Calculated properties

Task: estimate the DFT (r2SCAN) result for La2SeF4 (R-3m).
Answer: net spin moment 0.00 μB/atom

Task: estimate the r2SCAN+rVV10 result for Th7Te12 (P-6, No. 174).
Answer: ΔE_f -1.46 eV per atom

Task: estimate the r2SCAN+U with independent particles and r2SCAN+U's gap result for TiMnLiO4 (Imma, No. 74).
Answer: variation of the optical absorption onset with polarisation 0.06 eV, IPA optical dielectric constant 5.30, α(589 nm) 4.34 per μm and theoretical maximum solar cell efficiency for a film 50 nm thick 9.5 %

Task: estimate the hybrid DFT (HSE06) result for CaB2O4-I.
Answer: calculated band gap 7.14 eV

Task: estimate the DFT (r2SCAN) result for Sc4GeTe3 (I4/mmm, No. 139).
Answer: bulk modulus B 68 GPa

Q: What does DFT (r2SCAN) give for Cu3Pt4La2 (Cmce, No. 64)?
A: The bulk modulus B is 132 GPa.

Task: estimate the DFT (r2SCAN) result for GaCoFe3 (Cm, No. 8).
Answer: net spin moment 1.91 μB/atom

Q: What does DFT (r2SCAN) give for AlCuZr4 (I422, No. 97)?
A: The ΔE_f is -0.24 eV per atom.

Q: What does r2SCAN, harmonic give for Pd2AsTe (P21/c, No. 14)?
A: The maximum phonon wavenumber at the r2SCAN level is 197 cm-1, the lowest r2SCAN phonon frequency at zone-boundary points q = G/2 (negative if imaginary) is 24 cm-1, the upper bound over lower bound of the lowest forbidden phonon frequency range (DFT-r2SCAN, 1 if there is none) is 1, the 1D u_rms(Te) at 0 K (r2SCAN) is 0.0384 Å, the r2SCAN Te-projected mean phonon frequency ⟨ω⟩ is 110 cm-1 and the average force constant of the Te atoms from the r2SCAN meta-GGA is 103 N/m.

Task: estimate the r2SCAN+U result for VMg2O3 (P-3m1, No. 164) (remark: without scattering by spins).
Answer: κ_L along a at 300 K (BTE, r2SCAN+U) 34.09 W/m·K, κ_lat,b (300 K, BTE, r²SCAN+U) 34.09 W/m·K, r²SCAN+U Boltzmann transport lattice thermal conductivity κ_lat along [001] at 300 K 24.99 W/m·K, lattice thermal conductivity along the most conductive direction at 300 K (BTE, r2SCAN+U) 34.09 W/m·K and average lattice thermal conductivity of the isotopically pure crystal at 300 K (BTE, r2SCAN+U) 33.40 W/m·K

Q: What does DFT (PBEsol) give for NiZn3 (I4/mmm)?
A: The ρ_ph(300 K) along the most conductive axis is 7.51 μΩ·cm, the electrical resistivity anisotropy ratio (max/min) is 1.62, the resistivity due to phonon scattering at 77 K, calculated with Ziman's formula is 1.57 μΩ·cm, the phonon-limited temperature coefficient of resistivity α (300 K) is 0.352 % per K, the Drude scattering time τ at 300 K is 14.0 fs and the PBEsol plasma energy is 6.37 eV.

Q: What does hybrid DFT (HSE06) give for AlAgO2 (Pna21, No. 33)?
A: The ΔE_f is -1.98 eV per atom.